{"formula": "H-covered Ru(0001) (θ = 1 ML, fcc sites)", "case": "C atom (in C5H9N2, which has no bond to the surface; bonded to 3 H and N; one of 2 alike) of reacted 1,3-dimethylimidazol-2-ylidene (turned into C5H9N2 (with H from the slab, with no bond to the surface)), coverage 0.99 per nm²", "xc": "r2SCAN+rVV10", "remark": "other products may be lower", "shortest C-H bond distance [Å]": 1.09, "d_max(C–H) [Å]": 1.10, "internuclear distance of the carbon-nitrogen bond [Å]": 1.45, "height above the topmost non-hydrogen atom of the adsorbate-free surface [Å]": 3.5}
{"formula": "α-cristobalite SiO2 (101) with silanol number α_OH = 4.9 nm⁻² (single silanols)", "case": "C atom (in C9H23Al2O2; bonded to 3 H and Al; one of 3 alike) of the adsorbed product of the step O-SiMe3* + [AlMe2(OiPr)]2 → O-Al2Me3(OiPr)2* + SiMe4 (earlier: SiMe3(NMe2) binds at O-H and loses NMe2 as HNMe2), coverage 0.61 per nm²", "xc": "r2SCAN+rVV10", "remark": "the product may have lower forms", "shortest C-H bond distance [Å]": 1.09, "d_max(C–H) [Å]": 1.10, "internuclear distance of the carbon-aluminum bond [Å]": 1.96, "height above the topmost non-hydrogen atom of the adsorbate-free surface [Å]": 1.6}